Crystal; Symmetry; Case; Functional; Remark; Result
bare platinum(111); -; "reaction MoO2Cl2 → MoO2Cl* + Cl* at a full inhibitor layer of acetylacetone (enol) (bound by Hacac → C5H7O2* + ½ H2; 2.4 per nm²), 1.67 nm² cell, gas at 10 Pa"; transition-state theory on rev-vdW-DF2//r2SCAN+rVV10; "not checked against measurements; a higher saddle may lie on the way; an unconfirmed saddle; the inhibitors move aside, over an unknown barrier; the product can fall back, so it assumes a further step that takes 1 s; with estimated vibrations"; "log10(r_net / s⁻¹) per site at 250 °C, competing reactions neglected -8.1; log10(r_net / s⁻¹) per site at 400 °C, competing reactions neglected -9.2; log10(r_net / s⁻¹) per site at 550 °C, competing reactions neglected -9.9"
gaseous ScH2⁺; -; singlet, cation of: scandium dihydride; r2SCAN-D4//ωB97X-D3(BJ); a ground state's spin is unsure; E(triplet) − E(singlet) 0.02 eV
bare, unpassivated (101) surface of the anatase polymorph of TiO2; -; "N atom (in C6H18HfN3; bonded to 2 C and Hf) of the adsorbed product of the step Hf(NMe2)4 → Hf(NMe2)3* + NMe2*, coverage 0.86 per nm²"; r2SCAN on r2SCAN+rVV10 geometries; the product may have lower forms; "ground-state Bader charge of N -1.31 e; q_Bader(N) with the core hole (hole charge included) -1.21 e; adsorbate's uptake of Bader electrons in response to core ionisation (overstates the charge transfer) 0.30"
cuprite Cu2O; -; interstitial Mg atom (Mg_i); HSE; this charge state isn't settled; "Mg–O nearest-neighbour bond length for charge +2 2.02 Å; Mg–O nearest-neighbour bond length for charge +1 2.01 Å; Mg–O nearest-neighbour bond length for charge 0 2.01 Å"
gas-phase reaction TiCpCl3 → TiCpCl2 + Cl; -; -; r2SCAN+rVV10//PBE0-D3(BJ); not checked against measurements; heat of reaction, ΔH, at 298 K 378.2 kJ mol⁻¹
gaseous TiHF2⁺; -; singlet, cation of: difluorohydridotitanium; ωB97X-D3(BJ); -; zero-point energy E_ZP 0.303 eV
ScSi; Cmcm; interstitial Si; RPBE; not checked against measurements; effective defect formation energy in the stoichiometric compound at 300 °C 3.04 eV
amorphous oxide of In and Zn in the atomic ratio 2:1; -; "In atom (bonded to 5 O; to 6 O without the defect; 2.91 Å from the defect) at interstitial H (charge +1; as a hydroxyl; nearest metals Zn at 2.4 Å, In at 2.7 Å, In at 2.7 Å, Zn at 2.8 Å and In at 2.9 Å)"; LAK on r2SCAN geometries; "such values missed their lab check, which had only other elements; a learned potential made the glass; includes a lasting rearrangement of the glass"; ¹¹⁵In quadrupole coupling C_Q (eQV_zz/h) 276 MHz
gaseous VBr⁻; -; quartet, anion of: vanadium monobromide; r2SCAN-D4//ωB97X-D3(BJ); a ground state's spin is unsure; quartet-to-sextet electronic energy change -0.15 eV
SiHCl3 adsorbed on Co(0001); -; -; optB88-vdW//rev-vdW-DF2; "the same calculation in rev-vdW-DF2 missed its lab check on binding energies; some starts fell apart, so it may be short-lived"; "ΔG of adsorption at 200 °C and a pressure of 10 Pa, harmonic adsorbate model 0.65 eV; ΔG of adsorption at 300 °C and a pressure of 10 Pa, harmonic adsorbate model 0.89 eV; ΔG of adsorption at 400 °C and a pressure of 10 Pa, harmonic adsorbate model 1.11 eV"
SiC; F-43m, #216; Tl_Si at the (111) CTB, a rotation twin, charge -1; PBEsol on r2SCAN geometries; not checked against measurements; dopant segregation energy at the site closest to the fault plane, taken from the side of the polar fault with the lower dopant energy, negative values meaning segregation is favored -0.014 eV
wurtzite GaN; -; diffusion of the Hf_Ga-V_Ga complex, path: the lowest for long-range travel within one plane, charge -2; HSE; "a rival form or path lies close; not checked against measurements"; "pressure derivative of the migration barrier, dE_m/dP 0.9 Å³; rate of change of the diffusion barrier with equibiaxial tensile strain in the (001) plane 99 meV/%; lowest (signed) strain coefficient of the migration energy among orientations, under uniaxial tension along [100] -26 meV/%; upper limit over orientations of the slope of hopping barrier versus tensile strain, uniaxial loading along [100] 153 meV/%"